Computed values

DFT (PBEsol) predicts that the trigonal PtSTe (11-20) surface [P3m1] (9.6-Å-thick slab) has a mean nearest-neighbour (NN) spacing of 2.433 angstrom, an extent of the slab's atomic coordinates along the surface normal of 7.916 angstrom and a shortest interatomic contact of 2.285 angstrom.